First-principles data

## antiperovskite Sc3PbB, r2SCAN structure
r2SCAN with spin–orbit coupling results
ballistic conductance per unit area across the (001) plane: 0.103 ×10¹⁵ S/m²
ballistic conductance per unit area across the (110) plane: 0.103 ×10¹⁵ S/m²
ballistic conductance per unit area across the (111) plane: 0.105 ×10¹⁵ S/m²

## In3S4 (No. 227), r2SCAN structure
r2SCAN with spin–orbit coupling results
ballistic conductance per unit area across the (001) plane: 0.295 ×10¹⁵ S/m²
ballistic conductance per unit area across the (110) plane: 0.317 ×10¹⁵ S/m²
ballistic conductance per unit area across the (111) plane: 0.326 ×10¹⁵ S/m²

## D8m W5Si3, r2SCAN structure
LAK results
ballistic conductance per unit area across the (001) plane: 0.424 ×10¹⁵ S/m²
ballistic conductance per unit area across the (100) plane: 0.488 ×10¹⁵ S/m²
ballistic conductance per unit area across the (110) plane: 0.467 ×10¹⁵ S/m²
ballistic conductance per unit area across the (101) plane: 0.453 ×10¹⁵ S/m²
ballistic conductance per unit area across the (111) plane: 0.462 ×10¹⁵ S/m²

## δ-AuSn
r2SCAN with spin–orbit coupling results
remark: not checked against measurements
ballistic conductance per unit area across the (0001) plane: 0.638 ×10¹⁵ S/m²
ballistic conductance per unit area across the (10-10) plane: 0.680 ×10¹⁵ S/m²
ballistic conductance per unit area across the (11-20) plane: 0.693 ×10¹⁵ S/m²
ballistic conductance per unit area across the (10-11) plane: 0.651 ×10¹⁵ S/m²
orientation-averaged ballistic conductance per unit area: 0.653 ×10¹⁵ S/m²

## PdIn (No. 221), r2SCAN structure
r2SCAN with spin–orbit coupling results
ballistic conductance per unit area across the (001) plane: 0.832 ×10¹⁵ S/m²
ballistic conductance per unit area across the (110) plane: 0.816 ×10¹⁵ S/m²
ballistic conductance per unit area across the (111) plane: 0.846 ×10¹⁵ S/m²

## Ta2Si (No. 140)
RPBE results
remark: not checked against measurements
ballistic conductance per unit area across the (001) plane: 0.487 ×10¹⁵ S/m²
ballistic conductance per unit area across the (100) plane: 0.404 ×10¹⁵ S/m²
ballistic conductance per unit area across the (110) plane: 0.407 ×10¹⁵ S/m²
ballistic conductance per unit area across the (101) plane: 0.456 ×10¹⁵ S/m²
ballistic conductance per unit area across the (111) plane: 0.457 ×10¹⁵ S/m²
orientation-averaged ballistic conductance per unit area: 0.442 ×10¹⁵ S/m²

## Sc3Rh5B2 (No. 127), r2SCAN structure
r2SCAN with spin–orbit coupling results
ballistic conductance per unit area across the (001) plane: 0.564 ×10¹⁵ S/m²
ballistic conductance per unit area across the (100) plane: 0.274 ×10¹⁵ S/m²
ballistic conductance per unit area across the (110) plane: 0.254 ×10¹⁵ S/m²
ballistic conductance per unit area across the (101) plane: 0.554 ×10¹⁵ S/m²
ballistic conductance per unit area across the (111) plane: 0.545 ×10¹⁵ S/m²

## Li3Au (No. 225), r2SCAN structure
r2SCAN with spin–orbit coupling results
remark: the lattice has imaginary phonons at 295 K in one or more functionals
ballistic conductance per unit area across the (001) plane: 0.595 ×10¹⁵ S/m²
ballistic conductance per unit area across the (110) plane: 0.548 ×10¹⁵ S/m²
ballistic conductance per unit area across the (111) plane: 0.587 ×10¹⁵ S/m²

## HfMoSi (Pnma), r2SCAN structure, axes b < a < c
GGA-PBEsol results
ballistic conductance per unit area across the (001) plane: 0.369 ×10¹⁵ S/m²
ballistic conductance per unit area across the (100) plane: 0.385 ×10¹⁵ S/m²
ballistic conductance per unit area across the (010) plane: 0.341 ×10¹⁵ S/m²
ballistic conductance per unit area across the (110) plane: 0.360 ×10¹⁵ S/m²
ballistic conductance per unit area across the (101) plane: 0.376 ×10¹⁵ S/m²
ballistic conductance per unit area across the (011) plane: 0.342 ×10¹⁵ S/m²

## Nb2C (No. 164), r2SCAN structure
r²SCAN results
remark: the lattice has imaginary phonons at 295 K in one or more functionals
ballistic conductance per unit area across the (0001) plane: 0.318 ×10¹⁵ S/m²
ballistic conductance per unit area across the (10-10) plane: 0.291 ×10¹⁵ S/m²
ballistic conductance per unit area across the (11-20) plane: 0.288 ×10¹⁵ S/m²
ballistic conductance per unit area across the (10-11) plane: 0.305 ×10¹⁵ S/m²

## YNiIn (No. 189), r2SCAN structure
r2SCAN with spin–orbit coupling results
ballistic conductance per unit area across the (0001) plane: 0.618 ×10¹⁵ S/m²
ballistic conductance per unit area across the (10-10) plane: 0.390 ×10¹⁵ S/m²
ballistic conductance per unit area across the (11-20) plane: 0.396 ×10¹⁵ S/m²
ballistic conductance per unit area across the (10-11) plane: 0.628 ×10¹⁵ S/m²

## Pd3Bi (No. 51), r2SCAN structure, axes c < b < a
HSE results
ballistic conductance per unit area across the (111) plane: 0.406 ×10¹⁵ S/m²

## alpha-NbPd3, r2SCAN structure
HSE results
ballistic conductance per unit area across the (001) plane: 0.403 ×10¹⁵ S/m²
ballistic conductance per unit area across the (100) plane: 0.537 ×10¹⁵ S/m²
ballistic conductance per unit area across the (110) plane: 0.583 ×10¹⁵ S/m²
ballistic conductance per unit area across the (101) plane: 0.513 ×10¹⁵ S/m²
ballistic conductance per unit area across the (111) plane: 0.565 ×10¹⁵ S/m²

## LaNiIn (P-62m), r2SCAN structure
r²SCAN results
ballistic conductance per unit area across the (0001) plane: 0.576 ×10¹⁵ S/m²
ballistic conductance per unit area across the (10-10) plane: 0.363 ×10¹⁵ S/m²
ballistic conductance per unit area across the (11-20) plane: 0.364 ×10¹⁵ S/m²
ballistic conductance per unit area across the (10-11) plane: 0.539 ×10¹⁵ S/m²

## Rh8Zn5B4 (Cmmm), r2SCAN structure, axes c < a < b
GGA-PBEsol results
ballistic conductance per unit area across the (111) plane: 0.508 ×10¹⁵ S/m²

## RhSi (Pnma)
r²SCAN results
remark: not checked against measurements
ballistic conductance per unit area across the (001) plane: 0.242 ×10¹⁵ S/m²
ballistic conductance per unit area across the (100) plane: 0.118 ×10¹⁵ S/m²
ballistic conductance per unit area across the (010) plane: 0.379 ×10¹⁵ S/m²
ballistic conductance per unit area across the (110) plane: 0.334 ×10¹⁵ S/m²
ballistic conductance per unit area across the (101) plane: 0.180 ×10¹⁵ S/m²
ballistic conductance per unit area across the (011) plane: 0.360 ×10¹⁵ S/m²